First-principles data

[r2SCAN ΔSCF on r2SCAN+rVV10 geometries] β-Si3N4(0001) with 6.0 F and 6.0 NH per nm², F atom (bonded to Si of the surface) of reacted F2 (split into F (on N) and F (on Si)), coverage 0.67 per nm² (remark: its lab check passed, but had no case like this; other products may be lower): core-level F 1s binding energy (from the vacuum level of the adsorbate-free surface, calibrated to one measured line) = 691.42 eV
[scalar-relativistic ωB97M-V] free pair of neutral beryllium and strontium atoms, lowest electronic state found, relative to the separate atoms (remark: not checked against measurements): interaction energy (1.4 Å apart) = 10.90 eV, interaction energy (1.5 Å apart) = 8.418 eV, interaction energy (1.6 Å apart) = 6.711 eV, interaction energy (1.8 Å apart) = 4.495 eV, interaction energy (2 Å apart) = 3.131 eV, interaction energy (2.2 Å apart) = 2.195 eV
[r2SCAN] tetragonal TiAl3 [I4/mmm], F trapped at a vacancy of Al, the lowest of the inequivalent Al sites, F next to 2 Ti and 2 Al (remark: rough, from a coarse k-mesh): relaxation volume = -1.1 Å³
[CCSD(T)//ωB97X-D3(BJ)] the gas-phase dissociative electron attachment e⁻ + ZrCl(OEt) → ZrCl⁻ + OEt (remark: not checked against measurements; a ground state's spin is unsure; a structure keeps a stray imaginary mode): thermochemical threshold energy at 0 K = 4.16 eV
[DD-r2SCAN] InP, interstitial hydrogen complexed with an indium-site vacancy, in its lowest form at each charge: lowest principal value of the elastic dipole (positive if it expands the crystal) (charge -2, Fermi level at the valence band top) = -7.3 eV, middle principal value of the elastic dipole (positive if it expands the crystal) (charge -2, Fermi level at the valence band top) = -5.2 eV, highest principal value of the elastic dipole (positive if it expands the crystal) (charge -2, Fermi level at the valence band top) = -5.2 eV
[r2SCAN-D4//ωB97X-D3(BJ)] gas-phase dissociative electron attachment e⁻ + nPrCHO → CH3CH2CHCHO + H⁻, parent molecule: butanal (remark: not checked against measurements): thermochemical threshold energy at 0 K = 2.87 eV
[HSE06] 4H-SiC, interstitial hydrogen complexed with a carbon-on-silicon antisite, in its lowest form at each charge (remark: not checked against measurements): relaxation volume (charge -1, Fermi level at the valence band top) = -1.2 Å³, relaxation volume (charge -1, Fermi level at the conduction band bottom) = -1.5 Å³, slope of the formation energy with tensile biaxial strain in the (001) plane (charge -1, Fermi level at the valence band top) = -25 meV/%, slope of the formation energy with tensile strain under uniaxial stress along [100] (charge -1, Fermi level at the valence band top, minimum over orientations) = -67 meV/%, slope of the formation energy with tensile strain under uniaxial stress along [100] (charge -1, Fermi level at the valence band top, maximum over orientations) = 105 meV/%
[scalar-relativistic MP2] free pair of neutral neon and osmium atoms, lowest electronic state found, relative to the separate atoms (remark: not checked against measurements; lacks spin-orbit coupling, which matters here): interaction energy (1.5 Å apart) = 9.177 eV, interaction energy (1.6 Å apart) = 6.384 eV, interaction energy (1.8 Å apart) = 2.944 eV, interaction energy (2 Å apart) = 1.489 eV, interaction energy (2.2 Å apart) = 0.813 eV, interaction energy (2.4 Å apart) = 0.458 eV
[HSE06 on r2SCAN+rVV10 geometries] slab model of the orthorhombic Pca21 HfO2 (001) surface (free-standing, 6 cation layers), polar axis c, with 1 × (F⁻ added on the positive face and H⁺ added on the negative face) per 26 Å² cell (remark: not checked against measurements; sensitive to the arrangement of H; the k-mesh can miss a band edge): electron affinity (from the bulk band edge, polarization's positive face) = 1.35 eV, electron affinity (from the bulk band edge, polarization's negative face) = 1.37 eV
[ωB97M-V/SMD//B3LYP-D4] acid hydrolysis of the Si–C bond in Si(OH)3-CH(SiH3)2 (a cluster model of SiC or SiCO) by H3O⁺ in aqueous solution, 3 further explicit waters, etchant at 1 mol/L, dissociative path (remark: this method missed its lab check; probably too high, as the hydronium must stay beside the bond): Gibbs energy barrier at 25 °C (largest rise from the reactants or any minimum reached first) = 178.1 kJ/mol, log10 of the Eyring rate per bond in s⁻¹ (25 °C, 1 mol/L of etchant) = -18.4, log10 of the second-order Eyring rate constant per bond in L mol⁻¹ s⁻¹ (25 °C, dilute limit) = -18.4
[r2SCAN+rVV10] otherwise H-terminated Si(110), loss peak (mostly the Si-H stretch of SiH bonded to three Si) in the infrared difference spectrum (after less before, reacting groups only, field normal to the surface, 20 cm-1 line width) of the step SiHCl3(g) → SiCl3* + H* (at two bonded surface atoms (bare Si and bare Si)), 1.3 nm² cell (remark: not checked against measurements; this method's intensities are noisy on Si and Ge, and weak ones by twofold or more; the product may have lower forms): infrared intensity lost (per cell, as that of one line of the same height) = 30 km/mol
[PBE0-D3(BJ)//ωB97X-D3(BJ)] gas-phase dissociative ionization e⁻ + ZrCl4(NHMe2) → ZrCl4 + HNMe2⁺ + 2 e⁻ (remark: not checked against measurements): thermochemical threshold energy at 0 K = 9.10 eV
[r2SCAN+rVV10] tetragonal P42/nmc phase of ZrO2 with La (6.25% of cation sites) and Ge (3.12% of cation sites), charge-balanced by vacancies on 1.56% of the O sublattice, stress-free, one quasi-random Zr29La2GeO63 cell (remark: this method missed its lab check): energy relative to the polar Pca21 phase = -36.1 meV per formula unit
[(RPA+rSE)@PBEsol//r2SCAN+rVV10] initially bare monoclinic ZrO2(-111), after adsorbing 6.8 HBr per nm², reaction HBr(g) → HBr(surface, split or whole), 1.33 nm² cell (remark: not checked against measurements; a rebuilt layer, which a real surface needn't reach; rSE may overbind here): mean reaction energy (from zero up to this coverage) = -1.34 eV
[rev-vdW-DF2] Sn_4/hydroxylated α-Al2O3(0001) with 15.3 μ-OH per nm², unreacted with the surface (remark: the same calculation in r2SCAN+rVV10 missed its lab check; may include a change of the surface itself; the flat form isn't level): energy of the heaped or upright form less the flat-lying form = -0.08 eV
[PBE0-D3(BJ)//ωB97X-D3(BJ)] dissociative ionization of gas-phase NbF2Cl by electron impact to give NbF2⁺ + Cl + 2e⁻ (remark: not checked against measurements): thermochemical threshold energy at 0 K = 12.48 eV
[RPBE] O at the Σ9 (221)[1-10] symmetric tilt grain boundary in bcc Mo, 1.12 solute atoms per nm² (remark: the same calculation in r2SCAN missed its lab check): segregation energy from its most stable site in bulk Mo (negative if bound) (most stable site) = -2.60 eV
[harmonic transition-state theory on RPBE//rev-vdW-DF2] Ti(HI)(NH)* → Ti(NH)* + HI* on N/Ti-terminated TiN(100): log10 of the forward rate constant in s⁻¹ (200 °C) = 7.1, log10 of the forward rate constant in s⁻¹ (300 °C) = 8.3, log10 of the forward rate constant in s⁻¹ (400 °C) = 9.0, log10 of the backward rate constant in s⁻¹ (300 °C, per site at unit coverages) = 13.0
[r2SCAN+SOC + Boltzmann transport with a constant mean free path] Cu3Au-type HfIr3, r2SCAN structure (remark: not checked against measurements): transverse orbital magnetoresistance Δρ/ρ (averaged over three axes, with field times mean free path at 100 T nm) = 0.62 %, transverse orbital magnetoresistance Δρ/ρ (averaged over three axes, with field times mean free path at 1000 T nm) = 27 %, longitudinal orbital magnetoresistance Δρ/ρ (averaged over three axes, with field times mean free path at 100 T nm) = 0.25 %, longitudinal orbital magnetoresistance Δρ/ρ (averaged over three axes, with field times mean free path at 1000 T nm) = 6.0 %
[r2SCAN] O-vacancy defect in a-In-Ga-Zn-O of metal composition In:Ga:Zn = 2:1:2 (atomic), 161-atom sample no. 4, Fermi level at the conduction band minimum, against ½O2 (remark: a learned potential made the glass; not checked against measurements; corrected for the glass's own relaxation): formation energy at the most stable site (charge +2) = 1.53 eV
[LC-ωPBE-D3(BJ)/SMD//B3LYP-D4 with no outer waters] reaction [Cu(C3H2O4)(H2O)3] + C3H2O4²⁻ ⇌ [Cu(C3H2O4)2(H2O)]²⁻ + 2 H2O in aqueous solution, ligand, in any protonation state: malonate (remark: the same calculation in ωB97M-V/SMD missed its lab check; the method's mean absolute error on like measurements is 8.8 log units): log10 of the binding constant at 25 °C = 13.0
[r2SCAN] amorphous InGaO_x (In/Ga = 3/1), H atom (of a hydroxyl; nearest O at 0.995 and 1.68 Å; its O has In at 2.14 Å (which has 6 O), In at 2.25 Å (6 O), In at 2.27 Å (6 O)) at an O vacancy holding two H (charge +2; as one H on metal and a hydroxyl; the missing O was bonded to 1 In and 2 Ga; nearest metals In at 1.8 Å, Ga at 1.8 Å, Ga at 2.7 Å, Ga at 2.9 Å and Ga at 3.5 Å) (remark: such values missed their lab check, which had only other elements; a learned potential made the glass): quadrupole coupling C_Q of ²H = 0.202 MHz, field-gradient asymmetry η = 0.01
[r2SCAN ΔSCF on r2SCAN+rVV10 geometries] pristine (001) facet of C54-type TiSi2, surface Ti atom (bonded to H and 8 Si; level with the adsorbate-free surface's top heavy atom) beside reacted HBr (split into Br (on Ti) and H (on Si and Ti)), coverage 0.64 per nm² (remark: its lab check passed, but had no case like this; the thin slab distorts; the surface is metastable, as it has a lower form; other products may be lower): core-level Ti 2p3/2 binding-energy shift (relative to the substrate's own line) = 0.51 eV, initial-state part of the Ti 2p3/2 shift (relative to the substrate's own line) = 0.81 eV, final-state (screening) part of the Ti 2p3/2 shift (relative to the substrate's own line) = -0.30 eV
[harmonic transition-state theory on r2SCAN+rVV10//rev-vdW-DF2] decomposition of chemisorbed or physisorbed AlHI to surface-bound AlH and I on Al/Rh-terminated RhAl(110) (remark: the same calculation in rev-vdW-DF2 missed its lab check on barriers): log10 of the backward rate constant in s⁻¹ (300 °C, per site at unit coverages) = 6.8